DFT results

[HSE06-D3(BJ)//r2SCAN+rVV10] HfF4 (100), reaction HfI3* + F* → Hf vacancy + HfFI3(g) at a top Hf atom (originally bonded to 6 F), 1.52 nm² supercell (remark: not checked against measurements): desorption energy of the volatile etch product = 2.63 eV
[HSE06-D3(BJ)//r2SCAN+rVV10] FeCl2 (10-14), reaction FeH* + Cl* → Fe vacancy + FeHCl(g) at a top Fe atom (originally bonded to 5 Cl), 1.50 nm² supercell (remark: not checked against measurements; a structure isn't fully relaxed; includes a rearrangement of the surface; the vacancy's form may be peculiar to r2SCAN+rVV10): desorption energy of the volatile etch product = 3.37 eV
[HSE06-D3(BJ)//r2SCAN+rVV10] surface-fluorinated β-Ga2O3(010), 11.6 F nm⁻², reaction Ga(N2H4)* + 3 F* → Ga vacancy + GaF3(N2H4)(g) at a top Ga atom (originally bonded to 3 F and 2 O), 1.37 nm² supercell (remark: not checked against measurements; the surface is metastable, as it has a lower form): desorption energy of the volatile etch product = 4.85 eV
[rev-vdW-DF2//r2SCAN+rVV10] non-crystalline AlF3, reaction AlCl* + 2 F* → Al vacancy + AlF2Cl(g) at a top Al atom (originally bonded to 5 F), 1.39 nm² supercell (remark: not checked against measurements; one site of one small amorphous model): desorption energy of the volatile etch product = 3.60 eV
[ωB97M-V//r2SCAN+rVV10] GaF3(01-12) slab at its fivefold-coordinated site, reaction Ga(acac)* + 2 F* → Ga vacancy + GaF2(acac)(g) at a top Ga atom (originally bonded to 5 F), 2.01 nm² supercell (remark: not checked against measurements): desorption energy of the volatile etch product = 4.76 eV
[HSE06-D3(BJ)//r2SCAN+rVV10] (110) ZnF2 with one additional ZnF2 unit, reaction Zn(hfac)* + F* → ZnF(hfac)(g) at the added Zn atom (originally bonded to 5 F), 1.65 nm² supercell (remark: not checked against measurements): desorption energy of the volatile etch product = 2.46 eV
[RPBE//r2SCAN+rVV10] bare wurtzite ZnO(10-10), reaction ZnCl2(NMe3)* + 2 H* (on O) → Zn vacancy holding 2 H + ZnCl2(NMe3)(g) at a top Zn atom (originally bonded to 3 O), 1.34 nm² cell (remark: not checked against measurements; a state may be metastable): desorption energy of the volatile etch product = 1.33 eV
[ωB97M-V//r2SCAN+rVV10] NiCl2(10-14), reaction Ni(hfac)* + Cl* → Ni vacancy + NiCl(hfac)(g) at a top Ni atom (originally bonded to 5 Cl), 1.44 nm² cell (remark: not checked against measurements): desorption energy of the volatile etch product = 2.88 eV
[RPBE//r2SCAN+rVV10] chlorinated m-HfO2(-111), Cl areal density 9.2 × 10¹⁴ cm⁻², reaction Hf(py)* + 4 Cl* → Hf vacancy + HfCl4(py)(g) (py = pyridine) at a top Hf atom (originally bonded to 4 O and 3 Cl), 1.31 nm² supercell (remark: not checked against measurements; includes the strain of a crowded layer; may include a rearrangement of the surface): desorption energy of the volatile etch product = 0.00 eV
[r2SCAN+rVV10] fluorinated monoclinic ZrO2(-111), with 18.0 F per nm², reaction ZrH2* + 2 F* → Zr vacancy + ZrH2F2(g) at a top Zr atom (originally bonded to already come out onto the surface, 6.4 Å from its site, and has 6 F), in a rebuilt form of the surface, 1.33 nm² cell (remark: not checked against measurements; includes a rearrangement of the surface; the surface has many rebuilt forms, and lower ones may exist; the surface is metastable, as it has a lower form): desorption energy of the volatile etch product = 3.19 eV
[HSE06-D3(BJ)//r2SCAN+rVV10] YF3 (010), reaction Y(NH3)2* + 3 F* → Y vacancy + YF3(NH3)2(g) at a top Y atom (originally bonded to 8 F), 1.66 nm² supercell (remark: not checked against measurements; a state may be metastable): desorption energy of the volatile etch product = 4.12 eV
[RPBE//r2SCAN+rVV10] amorphous Al2O3 surface with an F coverage of 7.2 nm⁻², reaction Al(CH3)2* + F* → Al vacancy + AlF(CH3)2(g) at a top Al atom (originally bonded to 2 O and 2 F), 1.11 nm² supercell (remark: not checked against measurements; a state may be metastable; one patch of a glass that a learned potential made; the surface is metastable, as it has a lower form): desorption energy of the volatile etch product = 1.31 eV
[HSE06-D3(BJ)//r2SCAN+rVV10] non-crystalline HfOF2, reaction HfCl3* + F* → Hf vacancy + HfFCl3(g) at a top Hf atom (originally bonded to 6 F), 1.39 nm² supercell (remark: not checked against measurements; one site of one small amorphous model): desorption energy of the volatile etch product = 2.53 eV
[r2SCAN+rVV10] ZrF4 (β polymorph), (100) surface, reaction Zr(NH2)4* → Zr vacancy + Zr(NH2)4(g) at a top Zr atom (originally bonded to 6 F), 1.54 nm² supercell (remark: not checked against measurements; a state may be metastable): desorption energy of the volatile etch product = 4.62 eV
[rev-vdW-DF2//r2SCAN+rVV10] SnF4 (001), reaction Sn(CH3)2* + 2 F* → Sn vacancy + SnF2(CH3)2(g) at a top Sn atom (originally bonded to 6 F), 1.65 nm² supercell (remark: not checked against measurements; a state may be metastable): desorption energy of the volatile etch product = 2.27 eV
[r2SCAN+rVV10] fluorinated m-ZrO2(-111) with 18.0 F/nm², reaction ZrH* + 3 F* → Zr vacancy + ZrHF3(g) at a top Zr atom (originally bonded to already come out onto the surface, 6.4 Å from its site, and has 6 F), rebuilt surface structure, A_cell = 1.33 nm² (remark: not checked against measurements; includes a rearrangement of the surface; the surface has many rebuilt forms, and lower ones may exist; the surface is metastable, as it has a lower form): desorption energy of the volatile etch product = 2.74 eV
[rev-vdW-DF2//r2SCAN+rVV10] LaF3 (0001), reaction LaI2* + F* → La vacancy + LaFI2(g) at a top La atom (originally bonded to 9 F), 1.33 nm² supercell (remark: not checked against measurements): desorption energy of the volatile etch product = 5.68 eV
[ωB97M-V//r2SCAN+rVV10] amorphous HfF4, reaction Hf(CH3)* + 3 F* → Hf vacancy + HfF3(CH3)(g) at a top Hf atom (originally bonded to 6 F), 1.39 nm² cell (remark: not checked against measurements; one site of one small amorphous model): desorption energy of the volatile etch product = 2.99 eV
[r2SCAN+rVV10] bixbyite-structure In2O3(111) fluorinated to 3.4 F per nm², reaction In(C2H5)2* + F* → In vacancy + InF(C2H5)2(g) at a top In atom (originally bonded to 3 O and 3 F), 1.78 nm² supercell (remark: not checked against measurements; a state may be metastable): desorption energy of the volatile etch product = 2.52 eV
[RPBE//r2SCAN+rVV10] SrF2(111), reaction Sr(acnac)* + F* → Sr vacancy + SrF(acnac)(g) (acnac = 4-iminopent-2-en-2-olate) at a top Sr atom (originally bonded to 7 F), 1.29 nm² cell (remark: not checked against measurements): desorption energy of the volatile etch product = 3.66 eV
[HSE06-D3(BJ)//r2SCAN+rVV10] LaCl3(10-10), reaction La(NH3)* + 3 Cl* → La vacancy + LaCl3(NH3)(g) at a top La atom (originally bonded to 8 Cl), 1.96 nm² cell (remark: not checked against measurements): desorption energy of the volatile etch product = 5.05 eV
[RPBE//r2SCAN+rVV10] Co(0001) carrying one adatom, reaction CoCl2(PMe3)* → CoCl2(PMe3)(g) at the added Co atom (originally bonded to 3 Co), 1.31 nm² supercell (remark: not checked against measurements; a state may be metastable; another spin state is close in energy): desorption energy of the volatile etch product = 1.56 eV
[RPBE//r2SCAN+rVV10] MnCl2 (10-14), reaction Mn(py)2* + 2 Cl* → Mn vacancy + MnCl2(py)2(g) (py = pyridine) at a top Mn atom (originally bonded to 5 Cl), 1.58 nm² supercell (remark: not checked against measurements; a state may be metastable): desorption energy of the volatile etch product = -0.33 eV
[HSE06-D3(BJ)//r2SCAN+rVV10] fluorinated anatase TiO2(101) (10.3 F nm⁻²), reaction Ti(CH3)* + 3 F* → Ti vacancy + TiF3(CH3)(g) at a top Ti atom (originally bonded to 4 O and 2 F), 1.16 nm² supercell (remark: not checked against measurements; a state may be metastable): desorption energy of the volatile etch product = 3.81 eV
[r2SCAN+rVV10] MgCl2 (10-14), reaction Mg(en)* + 2 Cl* → Mg vacancy + MgCl2(en)(g) (en = ethylenediamine) at a top Mg atom (originally bonded to 5 Cl), 1.56 nm² supercell (remark: not checked against measurements): desorption energy of the volatile etch product = 3.00 eV
[rev-vdW-DF2//r2SCAN+rVV10] non-crystalline AlOF, reaction Al(HCOO)2* + F* → Al vacancy + AlF(HCOO)2(g) at a top Al atom (originally bonded to 4 F and 2 O), rebuilt surface structure, A_cell = 1.39 nm² (remark: not checked against measurements; a state may be metastable; one site of one small amorphous model): desorption energy of the volatile etch product = 5.18 eV
[rev-vdW-DF2//r2SCAN+rVV10] Cu(111) carrying one adatom, reaction CuCl(NH3)* → CuCl(NH3)(g) at the added Cu atom (originally bonded to 3 Cu), 1.37 nm² supercell (remark: not checked against measurements; a state may be metastable): desorption energy of the volatile etch product = 1.53 eV
[rev-vdW-DF2//r2SCAN+rVV10] Ir(111) carrying one adatom, reaction Ir(hfac)3* → Ir(hfac)3(g) at the added Ir atom (originally bonded to 3 Ir), 1.59 nm² supercell (remark: not checked against measurements): desorption energy of the volatile etch product = 2.58 eV
[RPBE//r2SCAN+rVV10] AgCl (100), reaction Ag(acac)* → Ag vacancy + Ag(acac)(g) at a top Ag atom (originally bonded to 4 Cl), 1.81 nm² supercell (remark: not checked against measurements; the whole slab distorted, so it may not be the real surface): desorption energy of the volatile etch product = 0.23 eV